Calculated properties

Q: What does HSE06 hybrid DFT give for Sr3PbO4 [Pm-3m] (remark: doubtful: it includes the strain energy of another functional's geometry)?
A: The ΔH_mix relative to SrO (Fm-3m) and PbO (Fm-3m) is -38.57 meV per atom.

Q: What does RPA@r2SCAN give for SrPb3O4 [Pm-3m] (remark: doubtful: the cell and its end members may not have kept one structure)?
A: The ΔH_mix relative to SrO (Fm-3m) and PbO (Fm-3m) is -29.85 meV per atom.